DFT results

## Y2GeI2 [R-3m], sheet, 1 layer
PBE+D3(BJ) results
cleavage energy: 0.3 J/m2

## D023 Al3Zr [No. 139], neutral Vac_{Al} defect (site 3 of 3), 32-atom cell, Zr-rich growth conditions
GGA-PBEsol results
defect formation energy: 1.3 eV

## monoclinic NbTi5N6(1 0 0) slab [No. 12], 19.1-Å-thick slab
GGA-PBEsol results
work function: 3.1 eV

## orthorhombic TlYGe(0 1 0) slab [No. 63], 5.2-Å-thick slab
GGA-PBE results
mean distance to the nearest neighbour: 3.039 Å
distance between the film's outermost nuclei: 3.160 Å
shortest distance between two atoms: 3.037 Å

## monoclinic PdCoSi2(0 0 1) slab [No. 4], 9.2-Å-thick slab
r²SCAN results
work function: 4.8 eV

## orthorhombic AlIn2N3 [No. 36]
HSE06 results
theoretical widest gap near the Fermi level: 1.546 eV
theoretical gap between filled and empty levels: 1.546 eV

## orthorhombic Al2GaAs3(1 0 0) slab [No. 44], 6.1-Å-thick slab
LDA results
theoretical band gap: 0.3 eV

## hexagonal Sc2SeTe2(11-20) slab [No. 187], 4.4-Å-thick slab
GGA-PBE results
theoretical smallest direct gap: 0.404 eV

## hexagonal NbTa2N3 [No. 174], C_{N} defect, substituted fraction x = 1/18
GGA-PBEsol results
density of states within about 0.4 eV of the Fermi level: 0.108 states/eV per atom

## hexagonal Ti2Zr [No. 187]
GGA-PBEsol results
density of states within about 0.4 eV of the Fermi level: 1.182 states/eV per atom

## Mn2As, (100) film, about 7 Å thick
GGA-PBE results
density of states within about 0.2 eV of the Fermi level: 0.706 states/eV per atom
spin polarisation near the Fermi level: 0.18 %
largest spin moment on one atom: 2.901 μB

## monoclinic WSnO5 [No. 8]
r²SCAN results
theoretical band gap: 2.4 eV